{"formula": "Ga6AlN7", "sg": "I-4m2", "xc": "PBEsol", "bulk modulus [GPa]": 190}
{"formula": "BaSrAl4S8", "sg": "C222", "xc": "r2SCAN", "bulk modulus [GPa]": 38}